Computed values

ZnGaAlAs2Se [P3m1], bands: hse06, direction: fastest, kelvin: 300, field: 100, length: 50 | ensemble Monte Carlo (on r2SCAN's valleys corrected by HSE06) | average electron transit velocity for the first 50 nm traveled in a 100 kV/cm field: 4.30 10⁷ cm/s | Monte Carlo electron mobility along the field: 2800 cm²/Vs
Si1 Zr3 [I-4] | r2SCAN meta-GGA | compression modulus: 116 GPa
Co1 F7 Ni1 Sc1 [P-1] | r2SCAN+U (remark: the magnetic order is undecided) | maximum local magnetic moment: 2.62 μ_B | spontaneous magnetization: 0.29 T | ferromagnetic stabilization energy relative to the lowest competing magnetic order: -9 meV per magnetic atom
Ca2 O1 Se1 [Pmmm] | r2SCAN meta-GGA | formation energy from the elements: -2.66 eV per atom
Ba4 Li1 Mn1 O12 Te1 W1 [Cm] | r2SCAN+U | atomic volume: 13.5 A^3/atom
Mn1 Ni2 O6 Ti1(11-20) slab [R3] | r2SCAN+U (remark: may be polar) | E_surf: 1.55 J/m^2
dinickel boride [Cmce] | r2SCAN meta-GGA | magnetization M: 0.00 Bohr magnetons per atom
H6 Sr1 Ti2 [R-3m] | r2SCAN+rVV10 | magnetization M: 0.02 Bohr magnetons per atom